At the DFT-r2SCAN level, the (100) surface plane of TiVO4 (Cmmm) (d_slab = 6.4 Å) shows a magnetic moment of 0.2 μB/atom.

At the DFT-PBEsol level, the (100) surface of MnCoSi (Pnma) (11.2 Å film) shows a magnetic moment of 1.2 μB/atom.

According to DFT-PBE, CaMnO3 (Pnma) (remark: not the ground state) has a magnetic moment of 0.6 μB/atom.

According to DFT (LDA), the (110) surface plane of Fe3MnPtNi (P4mm) (d_slab = 7.2 Å) (remark: doubtful) has a magnetic moment of 1.5 μB/atom.

According to DFT-PBEsol, the (0001) surface plane of LiFe6Ge4 (R-3m) (d_slab = 19.1 Å) has a magnetic moment of 0.9 μB/atom.

According to DFT-PBEsol, the (001) surface plane of orthorhombic Co2Si (d_slab = 10.5 Å) has a magnetic moment of 0.3 μB/atom.

According to LDA (VWN), a 2D sheet of NiBr2 (R-3m) (2-layer-thick film) has a magnetic moment of 0.7 μB/atom.

According to DFT-PBE, the (0001) surface plane of Mn3Sn (P63/mmc) (d_slab = 8.5 Å) has a magnetic moment of 1.6 μB/atom.

According to WC, a (001) film of PdAu (about 12 Å thick ({111} on the underlying cubic axes), with Ni for the outermost Pd) has a magnetic moment of 0.1 μB/atom.

According to DFT-HSE06, a 2D sheet of Cd2FeCoBr8 has a magnetic moment of 0.6 μB/atom.

According to MS2, honeycomb Na2IrO3 has a magnetic moment of 0.2 μB/atom.

At the PW91 level, fcc Co shows a magnetic moment of 1.7 μB/atom. In experiments on it, the saturation moment per atom is 1.7 μB (fcc, approximate value).

According to DFT-PBEsol, LiCo3Fe3Si2Ge2 (R3m) has a magnetic moment of 0.5 μB/atom.

At the PW91 level, the (001) surface plane of C38-type MnAlGe (d_slab = 17.5 Å) shows a magnetic moment of 0.7 μB/atom.

At the DFT (LDA) level, MnBiSbTe4 (R3m) shows a magnetic moment of 0.7 μB/atom.

According to DFT-PBEsol, FeTa2O6 (P42/mnm) has a magnetic moment of 0.4 μB/atom.